Simulation summary

r2SCAN on HSE06 geometries gives lithium replacing aluminum paired with a hydrogen interstitial defect in wurtzite aluminium nitride (space group P6₃mc) (charge 0, spin 1/2, about Cs symmetry, nucleus: N with 4 Al at 1.88 to 1.90 Å, 2.9 Å from the atom with the most spin, mean of 2 alike) an e²Qq/h (¹⁴N) of 0.20 MHz and an integrated spin magnetization in the atom's Voronoi volume of 0.049 electrons.